Calculated properties

amorphous Ga-Zn mixed oxide with a molar Ga-to-Zn ratio of 1:5, Zn atom (bonded to 5 O; 3.25 Å from the defect) at an O vacancy with one H 2.3 Å away (charge -1; as H on metal; the missing O was bonded to 1 Ga and 3 Zn; the metals nearest to the vacant site are Zn at 1.3 Å, Ga at 1.5 Å, Zn at 2.0 Å, Zn at 2.4 Å and Zn at 3.5 Å) | DFT (r2SCAN) (remark: such values missed their lab check; a learned potential made the glass; metals trap two of the electrons, and in HSE06 such forms are almost never as stable as charge +1) | zinc-67 quadrupolar coupling C_Q: -13.2 MHz | η_Q: 0.68